{"formula": "α-Al2O3", "sg": "R-3c", "case": "vacancy of O next to a vacancy of O, charge -1, spin 1/2, about Ci symmetry, nucleus: Al with 5 O at 1.88 to 1.98 Å, 2.86 Å from the atom with the most spin, mean of 2 alike", "xc": "r²SCAN on HSE06 geometries", "remark": "the isotropic part lacks core polarization", "a_iso(²⁷Al) [MHz]": 39.5, "²⁷Al anisotropic hyperfine constant b (A∥ = a + 2b) [MHz]": 2.21}
{"formula": "wurtzite AlN", "sg": "P63mc", "case": "O on N's site next to a vacancy of Al, charge 0, spin 1, about Cs symmetry, nucleus: Al with 4 N at 1.82 to 1.92 Å, 3.14 Å from the atom with the most spin, mean of 2 alike", "xc": "DD-PBE0 on HSE06 geometries", "remark": "the isotropic part lacks core polarization", "a_iso(²⁷Al) [MHz]": -4.67, "²⁷Al anisotropic hyperfine constant b (A∥ = a + 2b) [MHz]": -0.24}
{"formula": "IGZO", "sg": "P2/m, #10", "case": "vacancy–Al complex (V_Ga–Al_Ga), Ga and Zn ordered in rows, charge -2, spin 1/2, about Cs symmetry, nucleus: Al with 5 O at 1.81 to 1.91 Å, part of the defect, 1.83 Å from the atom with the most spin", "xc": "PBEsol on HSE06 geometries", "remark": "the isotropic part lacks core polarization", "a_iso(²⁷Al) [MHz]": -23.0, "²⁷Al anisotropic hyperfine constant b (A∥ = a + 2b) [MHz]": 0.47}
{"formula": "HfZrO4", "sg": "Pc", "case": "Al on Zr's site next to a vacancy of O, polar orthorhombic phase, Hf and Zr in alternate (001) planes, charge +2, spin 1/2, on the O site with 2 Hf and 2 Zr at a mean 2.19 Å, about C1 symmetry, nucleus: Al with 6 O at 1.92 to 1.98 Å, part of the defect, 1.95 Å from the atom with the most spin", "xc": "DFT-HSE06", "remark": "the isotropic part lacks core polarization", "a_iso(²⁷Al) [MHz]": -25.2, "²⁷Al anisotropic hyperfine constant b (A∥ = a + 2b) [MHz]": 1.04}